* rhombohedral magnesium silicon nitride (space group R-3m, rhombohedral): hybrid DFT (HSE06) calculated bandgap energy 5.89 eV; vs expt.: MgSiN2 (Pna21): band gap = 5.6 eV (X-ray emission and absorption)
* CsLuHf2O6 (space group P-31m): r2SCAN+rVV10 mean atomic volume 19.5 Å^3/atom